## B20 ReSi, relaxed using the r2SCAN functional
DFT-HSE06 results
ρλ at constant λ: 14.8 ×10⁻¹⁶ Ω m²

## antiperovskite CSc₃Tl, relaxed using the r2SCAN functional
LAK results
remark: its Fermi surface is small, so slight doping could change this greatly
ρλ at constant λ: 304 ×10⁻¹⁶ Ω m²

## hexagonal BRh, relaxed using the r2SCAN functional
DFT-PBEsol results
product of bulk resistivity and electron mean free path for current along a, with constant mean free path: 22.3 ×10⁻¹⁶ Ω m²
ρ₀λ product along c (constant mean free path approximation): 12.9 ×10⁻¹⁶ Ω m²
ρ·λ (constant-MFP model, with ρ taken as 3/Tr σ): 18.0 ×10⁻¹⁶ Ω m²

## CuPt₇ [Fm3̄m, #225]
r²SCAN + spin-orbit coupling results
remark: not checked against measurements
ρλ at constant λ: 5.89 ×10⁻¹⁶ Ω m²

## FeB-type SiTi
DFT-r2SCAN results
remark: not checked against measurements
product of bulk resistivity and electron mean free path for current along a, with constant mean free path: 32.2 ×10⁻¹⁶ Ω m²
b-axis ρ₀λ figure of merit in the constant-mean-free-path approximation: 29.6 ×10⁻¹⁶ Ω m²
ρ₀λ product along c (constant mean free path approximation): 31.9 ×10⁻¹⁶ Ω m²
direction-averaged ρ₀λ product (constant mean free path approximation): 31.2 ×10⁻¹⁶ Ω m²

## L12 PdCu3 [Pm-3m], r2SCAN structure
LAK results
ρλ at constant λ: 8.08 ×10⁻¹⁶ Ω m²

## filled beta-Mn-type Mo₃NPt₂, relaxed using the r2SCAN functional
DFT-PBEsol results
ρλ at constant λ: 63.3 ×10⁻¹⁶ Ω m²

## hexagonal PdTe, relaxed using the r2SCAN functional
LAK results
product of bulk resistivity and electron mean free path for current along a, with constant mean free path: 14.2 ×10⁻¹⁶ Ω m²
ρ₀λ product along c (constant mean free path approximation): 7.68 ×10⁻¹⁶ Ω m²
ρ·λ (constant-MFP model, with ρ taken as 3/Tr σ): 11.1 ×10⁻¹⁶ Ω m²

## Ni3Sn-type Al₃La [P6₃/mmc, #194], relaxed using the r2SCAN functional
r²SCAN + spin-orbit coupling results
product of bulk resistivity and electron mean free path for current along a, with constant mean free path: 38.3 ×10⁻¹⁶ Ω m²
ρ₀λ product along c (constant mean free path approximation): 12.9 ×10⁻¹⁶ Ω m²
ρ·λ (constant-MFP model, with ρ taken as 3/Tr σ): 23.2 ×10⁻¹⁶ Ω m²

## Cu₃Mg₂Si [P6₃/mmc, #194]
TASK results
remark: not checked against measurements
product of bulk resistivity and electron mean free path for current along a, with constant mean free path: 21.2 ×10⁻¹⁶ Ω m²
ρ₀λ product along c (constant mean free path approximation): 9.32 ×10⁻¹⁶ Ω m²
direction-averaged ρ₀λ product (constant mean free path approximation): 14.9 ×10⁻¹⁶ Ω m²

## B2 RuGa [Pm-3m]
r²SCAN (VASP) results
remark: not checked against measurements
ρλ at constant λ: 5.82 ×10⁻¹⁶ Ω m²

## LiPd₂Sn [Fm3̄m, #225]
DFT-PBEsol results
remark: not checked against measurements; the phonons aren't converged; the lattice has imaginary phonons at 295 K in one or more functionals
ρλ at constant λ: 8.17 ×10⁻¹⁶ Ω m²

## PdY [Cmcm, #63]
LAK results
remark: not checked against measurements
product of bulk resistivity and electron mean free path for current along a, with constant mean free path: 12.0 ×10⁻¹⁶ Ω m²
b-axis ρ₀λ figure of merit in the constant-mean-free-path approximation: 23.2 ×10⁻¹⁶ Ω m²
ρ₀λ product along c (constant mean free path approximation): 8.69 ×10⁻¹⁶ Ω m²
direction-averaged ρ₀λ product (constant mean free path approximation): 12.4 ×10⁻¹⁶ Ω m²

## Rh₃Sc [Pm3̄m, #221]
r²SCAN + spin-orbit coupling results
remark: not checked against measurements
ρλ at constant λ: 7.59 ×10⁻¹⁶ Ω m²

## Re2C [P63/mmc]
DFT-r2SCAN results
remark: not checked against measurements
product of bulk resistivity and electron mean free path for current along a, with constant mean free path: 16.1 ×10⁻¹⁶ Ω m²
ρ₀λ product along c (constant mean free path approximation): 6.73 ×10⁻¹⁶ Ω m²
direction-averaged ρ₀λ product (constant mean free path approximation): 11.0 ×10⁻¹⁶ Ω m²

## B₂CoW₂ [Immm, #71]
DFT-PBEsol results
remark: not checked against measurements
product of bulk resistivity and electron mean free path for current along a, with constant mean free path: 10.4 ×10⁻¹⁶ Ω m²
b-axis ρ₀λ figure of merit in the constant-mean-free-path approximation: 8.63 ×10⁻¹⁶ Ω m²
ρ₀λ product along c (constant mean free path approximation): 14.6 ×10⁻¹⁶ Ω m²
direction-averaged ρ₀λ product (constant mean free path approximation): 10.7 ×10⁻¹⁶ Ω m²

## C14 Al₂Hf [P6₃/mmc, #194], relaxed using the r2SCAN functional
DFT-PBEsol results
product of bulk resistivity and electron mean free path for current along a, with constant mean free path: 36.0 ×10⁻¹⁶ Ω m²
ρ₀λ product along c (constant mean free path approximation): 39.4 ×10⁻¹⁶ Ω m²
ρ·λ (constant-MFP model, with ρ taken as 3/Tr σ): 37.0 ×10⁻¹⁶ Ω m²

## CuMg₂ [Fddd, #70], a shortest, b intermediate, c longest
r²SCAN + spin-orbit coupling results
remark: not checked against measurements
product of bulk resistivity and electron mean free path for current along a, with constant mean free path: 12.1 ×10⁻¹⁶ Ω m²
b-axis ρ₀λ figure of merit in the constant-mean-free-path approximation: 13.9 ×10⁻¹⁶ Ω m²
ρ₀λ product along c (constant mean free path approximation): 17.1 ×10⁻¹⁶ Ω m²
direction-averaged ρ₀λ product (constant mean free path approximation): 14.1 ×10⁻¹⁶ Ω m²

## B₃Nb₂ [Cmcm, #63]
DFT-HSE06 results
remark: not checked against measurements
product of bulk resistivity and electron mean free path for current along a, with constant mean free path: 10.8 ×10⁻¹⁶ Ω m²
b-axis ρ₀λ figure of merit in the constant-mean-free-path approximation: 14.9 ×10⁻¹⁶ Ω m²
ρ₀λ product along c (constant mean free path approximation): 8.74 ×10⁻¹⁶ Ω m²
direction-averaged ρ₀λ product (constant mean free path approximation): 10.9 ×10⁻¹⁶ Ω m²

## PdSe₆Ta₂ [C2/m, #12], structure optimized with r2SCAN, axes chosen so that a > c > b
DFT-PBEsol results
remark: without dispersion, so weakly bound layers or chains may lie too far apart
ρ·λ (constant-MFP model, with ρ taken as 3/Tr σ): 73.0 ×10⁻¹⁶ Ω m²

## D022 VNi3 [I4/mmm]
TASK results
remark: not checked against measurements
product of bulk resistivity and electron mean free path for current along a, with constant mean free path: 12.2 ×10⁻¹⁶ Ω m²
ρ₀λ product along c (constant mean free path approximation): 11.6 ×10⁻¹⁶ Ω m²
direction-averaged ρ₀λ product (constant mean free path approximation): 12.0 ×10⁻¹⁶ Ω m²

## SnYZn [P6₃/mmc, #194], relaxed using the r2SCAN functional
DFT-PBEsol results
product of bulk resistivity and electron mean free path for current along a, with constant mean free path: 37.7 ×10⁻¹⁶ Ω m²
ρ₀λ product along c (constant mean free path approximation): 85.0 ×10⁻¹⁶ Ω m²
ρ·λ (constant-MFP model, with ρ taken as 3/Tr σ): 46.3 ×10⁻¹⁶ Ω m²

## CPbSc₃ [Pm3̄m, #221], relaxed using the r2SCAN functional
DFT-HSE06 results
ρλ at constant λ: 20.0 ×10⁻¹⁶ Ω m²

## α-Zr [P63/mmc], r2SCAN structure
r²SCAN + spin-orbit coupling results
product of bulk resistivity and electron mean free path for current along a, with constant mean free path: 16.5 ×10⁻¹⁶ Ω m²
ρ₀λ product along c (constant mean free path approximation): 11.7 ×10⁻¹⁶ Ω m²
ρ·λ (constant-MFP model, with ρ taken as 3/Tr σ): 14.5 ×10⁻¹⁶ Ω m²